| formula | symmetry | functional | reflection dip wavelength λ_dip [nm] | R at the reflectance dip [%] |
|---|---|---|---|---|
| hexagonal ScTiIr | P-62m | DFT (r2SCAN) | 570 | 44 |
| BaSrCuSi3 | Fmmm | DFT (r2SCAN) | 620 | 36 |